First-principles data

Task: estimate the DFT (r2SCAN) result for Ti on Zr's site next to interstitial O in monoclinic ZrO2 in P21/c (charge +2).
Answer: O Bader charge (one atom, 3.5 Å from the defect center) -1.35 e, Zr Bader charge (one atom, 3.6 Å from the defect center) 2.66 e, Zr Bader charge (one atom, 3.8 Å from the defect center) 2.68 e and O Bader charge (one atom, 3.8 Å from the defect center) -1.35 e

Q: What does r²SCAN on r²SCAN+rVV10 geometries give for an O atom (in C6H14O3V; bonded to C and V; accepting an H bond from N; one of 2 alike) of the adsorbed product of the step N-H* + VO(OiPr)3 → N-VO(OiPr)2* + iPrOH on NH2/NH-terminated β-Si3N4(0001) with 6.0 NH2 nm⁻² and 6.0 NH nm⁻² (surface coverage 0.67 nm⁻²) (remark: the product may have lower forms)?
A: The Q_Bader of O (ground state) is -1.12 e, the atoms-in-molecules (AIM) charge on O with the core vacancy present and its charge counted is -0.69 e and the adsorbate Bader electron gain in the core-hole state (overstates charge transfer) is 0.24.

Task: estimate the DFT (r2SCAN) result for the silicon–oxygen complex (Si_Al–O_i) in sapphire (Al2O3) (net charge -3 e).
Answer: O Bader charge (one atom, 0.2 Å from the defect center) -1.68 e, Al Bader charge (one atom, 1.8 Å from the defect center) 2.51 e, Al Bader charge (one atom, 1.9 Å from the defect center) 2.50 e, Al Bader charge (one atom, 2.0 Å from the defect center) 2.51 e, O Bader charge (one atom, 2.1 Å from the defect center) -1.67 e and mean Bader charge per atom for 2 O atoms lying 2.2 Å from the defect center -1.65 e

Q: What does r²SCAN on r²SCAN+rVV10 geometries give for an O atom (bonded to Ru; one of 3 alike) of intact adsorbed RuO4 on monoclinic HfO2(001) after amination, with bridge-bonded NH2 at 3.8 nm⁻² and bridge-bonded OH at 3.8 nm⁻² (surface coverage 0.95 nm⁻²) (remark: the surface is metastable, as it has a lower form)?
A: The Q_Bader of O (ground state) is -0.56 e.

Q: What does DFT (r2SCAN) give for one oxygen atom introduced into the amorphous Ni50Ta50 structure (in one cell, at the highest saddle of the easiest endless path, with nearby atoms Ni 1.94, Ta 1.98, Ta 2.00 Å away) (remark: a learned potential made the glass)?
A: The Bader charge on O is -1.23 e, the approximate partial volume of O is 7.2 Å^3 and the largest displacement magnitude among host atoms (on Ta) is 0.43 angstrom.

Q: What does DFT (r2SCAN) give for the indium–tin complex (In_Ga–Sn_Ga) in β-Ga2O3 (defect charge +1, Ga site with CN = 6, host d(Ga–O) = 1.94–2.07 Å)?
A: The O Bader charge (one atom, 3.4 Å from the defect center) is -1.29 e and the mean Bader charge per atom for 2 Ga atoms lying 4.1 Å from the defect center is 2.00 e.

Q: What does DFT (r2SCAN) give for an O atom (bonded to 2 Hf at 2.13 to 2.22 Å and 2 Zr at 2.15 to 2.24 Å; 2.2 Å from the defect's centre; 3.9 Å into the orthorhombic Hf0.5Zr0.5O2 from the electrode's outer plane that the polarization points towards) at an O vacancy (4.4 Å into the orthorhombic Hf0.5Zr0.5O2 from the electrode's outer plane that the polarization points towards) in a stack of TiN(111)/orthorhombic Hf0.5Zr0.5O2/TiN(111) stack (remark: one small model of the interface; the stack's own moments are left out)?
A: The topological (Bader) charge of O in the ground state is -1.42 e.

Q: What does r²SCAN on r²SCAN+rVV10 geometries give for a surface O atom (bonded to H and Zn, and to Sn of the adsorbate; donating an H bond to O; 0.6 Å above the adsorbate-free surface's top heavy atom) beside the adsorbed product of the step O-SnCl3* + H2O → O-SnCl2(OH)* + HCl (earlier: SnCl4 binds at O-H and loses Cl as HCl) on hydroxylated wurtzite ZnO(0001), with 5.6 bridging OH per nm² (coverage 0.92 per nm²) (remark: the slab has an unscreened polarization field; the product may have lower forms)?
A: The Q_Bader of O (ground state) is -1.29 e and the atoms-in-molecules (AIM) charge on O with the core vacancy present and its charge counted is -0.82 e.

Task: estimate the DFT (r2SCAN) result for the boron–gallium complex (B_Mg–Ga_Mg) in rock-salt MgO (net charge 0 e).
Answer: mean Bader charge per atom for 2 O atoms lying 3.3 Å from the defect center -1.56 e, O Bader charge (one atom, 3.6 Å from the defect center) -1.64 e and O Bader charge (one atom, 3.7 Å from the defect center) -1.64 e

Q: What does r²SCAN on r²SCAN+rVV10 geometries give for an O atom (in GeH3O3; bonded to 2 O) of the adsorbed product of the step O-GeH3* + O3 → O-GeH2(OOOH)* (earlier: Ge2H6 binds at O-H and loses GeH3 as GeH4; GeH3 = germyl) on (101) surface of α-cristobalite SiO2 with a single-silanol density of 4.9 nm⁻² (surface coverage 0.61 nm⁻²) (remark: the product may have lower forms; less sure, as electrons probably drifted into a level that the hole pulls down)?
A: The atoms-in-molecules (AIM) charge on O with the core vacancy present and its charge counted is 0.05 e and the adsorbate Bader electron gain in the core-hole state (overstates charge transfer) is 0.12.

Task: estimate the r²SCAN on r²SCAN+rVV10 geometries result for a surface O atom (bonded to 2 Ta, and to Zr of the adsorbate; 2.6 Å below the adsorbate-free surface's top heavy atom) beside the adsorbed product of the step O-Zr(NMe2)3* + H2O → O-Zr(NMe2)2(OH)* + HNMe2 (earlier: Zr(NMe2)4 binds at O-H and loses NMe2 as HNMe2) on a-Ta2O5 (4.7 OH/nm²) (surface coverage 0.79 nm⁻²) (remark: one small patch, and a learned potential made the glass; the surface is metastable, as it has a lower form; one NMe2 had taken a further hydrogen beforehand, which the equation doesn't show; the product may have lower forms).
Answer: Q_Bader of O (ground state) -1.22 e and atoms-in-molecules (AIM) charge on O with the core vacancy present and its charge counted -0.74 e

Task: estimate the DFT (r2SCAN) result for the aluminum–lanthanum complex (Al_Zr–La_Zr) in ordered Hf0.5Zr0.5O2 in Pc, #7 (polar orthorhombic phase, Hf and Zr in alternate (001) planes, charge -2, atom: O with 1 Al at 1.85 Å, 1 Hf at 2.03 Å and 1 La at 2.30 Å, 1.8 Å from the defect).
Answer: QTAIM atomic charge of O in the ground state -1.43 e and Bader charge difference Δq of O (defective minus pristine crystal) -0.11 e

Q: What does DFT (r2SCAN) give for a silver-for-titanium substitution in tetragonal SrTiO3 (net charge -3 e)?
A: The mean Bader charge per atom for 6 O atoms lying 2.2 Å from the defect center is -1.23 e, the Sr Bader charge (one atom, 3.3 Å from the defect center) is 1.61 e, the mean Bader charge per atom for 7 Sr atoms lying 3.4 Å from the defect center is 1.61 e and the mean Bader charge per atom for 6 Ti atoms lying 3.9 Å from the defect center is 2.24 e.

Task: estimate the r²SCAN on r²SCAN+rVV10 geometries result for an O atom (bonded to C) of intact adsorbed CO on TiN(111), with a full layer of NH in the places of the next N (coverage 1.08 per nm²) (remark: an idealized termination; a bond of the surface opens; the hole is probably overscreened in this small cell).
Answer: atoms-in-molecules (AIM) charge on O with the core vacancy present and its charge counted -0.71 e and adsorbate Bader electron gain in the core-hole state (overstates charge transfer) 0.84

Q: What does r²SCAN on r²SCAN+rVV10 geometries give for an O atom (in ClOS; bonded to S, and to Si of the surface) of reacted SOCl2 (split into ClOS (on Si) and Cl (on Si)) on Si(111):H with a single H on every topmost Si atom (surface coverage 0.87 nm⁻²) (remark: other products may be lower)?
A: The Q_Bader of O (ground state) is -1.38 e, the atoms-in-molecules (AIM) charge on O with the core vacancy present and its charge counted is -0.84 e and the adsorbate Bader electron gain in the core-hole state (overstates charge transfer) is 0.19.

Task: estimate the r²SCAN on r²SCAN+rVV10 geometries result for an O atom (in C6H15O3Ti; bonded to C and Ti, and to Ga of the surface) of the adsorbed product of the step O-Ti(OiPr)3* + H2O → O-Ti(OH)(OiPr)2* + iPrOH (earlier: Ti(OiPr)4 binds at O-H and loses OiPr as iPrOH) on amorphous InGaZnO4 with 6.9 OH per nm² (coverage 0.86 per nm²) (remark: one small patch, and a learned potential made the glass; the surface is metastable, as it has a lower form; the product may have lower forms).
Answer: Q_Bader of O (ground state) -1.22 e, atoms-in-molecules (AIM) charge on O with the core vacancy present and its charge counted -0.73 e and adsorbate Bader electron gain in the core-hole state (overstates charge transfer) 0.24